Compound & Space group & System & Theory & Remark & Result \\
\hline
La4Bi3 & I-43d & - & vdW-DF-cx & - & density of states within about 0.4 eV of the Fermi level 0.949 states/eV per atom \\
Cu4BiAs3S4 & Pm & -1.6% biaxial strain in the (001) plane & PBEsol & doubtful: the average over energy may be far from the value at the Fermi level itself, and can even change the other way & density of states within about 0.4 eV of the Fermi level 0.134 states/eV per atom \\
Nb$_{4}$C$_{3}$N & Fmm2 & - & LAK & - & density of states within about 0.4 eV of the Fermi level 0.613 states/eV per atom \\
AlB$_{5}$As$_{6}$ & Amm2 & under an applied pressure of 2 GPa & LDA & doubtful & density of states within about 0.4 eV of the Fermi level 0.098 states/eV per atom \\
Hf$_{2}$Ti$_{3}$Mo$_{3}$N$_{8}$ & Pm & - & LDA & - & density of states within about 0.4 eV of the Fermi level 0.378 states/eV per atom \\
BaPbFeBiO$_{6}$ & F$\bar{4}$3m & ferromagnetic order & PBE & doubtful & density of states within about 0.4 eV of the Fermi level 0.173 states/eV per atom; spin polarisation near the Fermi level -63.04 % \\
MnFe$_{2}$Ni$_{9}$ & Cmmm & under biaxial strain of -0.8% in the (001) plane & LDA & - & density of states within about 0.4 eV of the Fermi level 0.970 states/eV per atom; spin polarisation near the Fermi level -22.49 %; largest spin moment on one atom 2.976 μB \\
Ti4S3Se3Te2 & Pm & - & PBE+D3(BJ) & doubtful & density of states within about 0.4 eV of the Fermi level 0.605 states/eV per atom \\